DFT results

r2SCAN ΔSCF on r2SCAN+rVV10 geometries gives a Mo atom (bonded to 4 N) of intact adsorbed Mo(NtBu)2(NMe2)2 on clean Cu(111) surface (at a coverage of 0.67/nm²) (remark: its lab check passed, but had no case like this; its calibration, in a metal, may not carry over; less sure for a transition metal in a compound) a Mo 3d5/2 BE (vs. EF, one-point calibration to experiment) of 229.83 eV.
RPBE ΔSCF on r2SCAN+rVV10 geometries gives a surface Mo atom (bonded to 10 Mo, and to Cl of the adsorbate; level with the adsorbate-free surface's top heavy atom; one of 3 alike) beside intact adsorbed WOCl4 on clean Mo(110) surface (at a coverage of 0.89/nm²) (remark: its lab check passed, but had no case like this; partly dissociated, with a bond stretched by over 18%; at best metastable, as a reacted form is lower) a Mo 3d5/2 BE (vs. EF, one-point calibration to experiment) of 227.77 eV and a Mo 3d5/2 binding energy shift relative to the substrate peak of -0.13 eV.
PBEsol ΔSCF on r2SCAN+rVV10 geometries gives a Mo atom (bonded to 5 Cl, and to Al of the surface) of intact adsorbed MoCl5 on clean Al(111) surface (at a coverage of 0.91/nm²) (remark: its lab check passed, but had no case like this; may be in another magnetic state; its calibration, in a metal, may not carry over; less sure for a transition metal in a compound) a Mo 3d5/2 BE (vs. EF, one-point calibration to experiment) of 227.74 eV.
PBEsol ΔSCF on r2SCAN geometries gives a Mo atom (bonded to 1 H at 1.84 Å and 10 Mo at 2.63 to 3.17 Å; bonded to the added H; 2.0 Å into the electrode from the electrode's outer plane) at interstitial H (3.3 Å into the electrode from the electrode's outer plane) in a stack of monoclinic HfO2(010) between Mo(110) electrodes with 5.6 more O per nm² (remark: atoms' shifts narrowly missed their lab check; one small model of the interface) a Fermi-level-referenced Mo 3d5/2 binding energy (calibrated with one measured line) of 228.14 eV, a ΔBE of Mo 3d (reference: mean line inside the electrode, defect absent) of -0.05 eV, a Mo 3d initial-state shift with respect to the average binding energy in the electrode interior of the defect-free stack of 0.00 eV and a Mo 3d CLS, final-state part (ref. electrode interior mean, no defect) of -0.05 eV.
PBEsol ΔSCF on r2SCAN+rVV10 geometries gives a Mo atom (in C5MoO5; bonded to 5 C and O, and to 3 Ni of the surface) of reacted Mo(CO)6 (split into C5MoO5 (on Ni) and CO (on Ni)) on clean Ni(111) surface (at a coverage of 1.20/nm²) (remark: its lab check passed, but had no case like this; its calibration, in a metal, may not carry over; other products may be lower; less sure for a transition metal in a compound) a Mo 3d5/2 BE (vs. EF, one-point calibration to experiment) of 227.61 eV.
PBEsol ΔSCF on r2SCAN+rVV10 geometries predicts that a Mo atom (bonded to 6 F, and to O of the surface) of intact adsorbed MoF6 on C-type (bixbyite) In2O3(111) without adsorbates (at a coverage of 0.56/nm²) (remark: its lab check passed, but had no case like this; partly dissociated, with a bond stretched by over 18%; its calibration, in a metal, may not carry over; at best metastable, as a reacted form is lower; a bond of the surface opens; less sure, as electrons probably drifted into a level that the hole pulls down; functionals disagree widely; less sure for a transition metal in a compound) has a binding energy Eb of the molybdenum 3d5/2 level with respect to the vacuum level of the surface without adsorbates (calibrated to one measured line) of 238.52 eV.